cubic Y2O3 (space group Ia-3), F on O's site next to a vacancy of Y, charge -1, spin 1/2, on the Y site with 6 O at a mean 2.28 Å, about C1 symmetry, nucleus: Y with 6 O at 2.21 to 2.37 Å, 2.28 Å from the atom with the most spin by HSE06 (remark: this charge is never the stable one; the isotropic part lacks core polarization) → ⁸⁹Y Fermi contact coupling a_iso 7.60 MHz, axial component b of the ⁸⁹Y hyperfine tensor (where A∥ = a + 2b) -0.16 MHz
alpha-Al2O3 (space group R-3c), Y on Al's site next to Y on Al's site, charge +2, spin 1, about C1 symmetry, nucleus: Y with 8 O at 2.07 to 2.99 Å, part of the defect, 4.27 Å from the atom with the most spin by PBEsol on HSE06 geometries (remark: the isotropic part lacks core polarization) → ⁸⁹Y Fermi contact coupling a_iso -6.67 MHz, axial component b of the ⁸⁹Y hyperfine tensor (where A∥ = a + 2b) -2.30 MHz